Simulation summary

Within r2SCAN, U2SbAsSe2 (P21/m) is found to have a density of states within about 0.4 eV of the Fermi level of 0.832 states/eV per atom, a spin polarisation near the Fermi level of 79.26 % and a largest spin moment on one atom of 2.523 μB.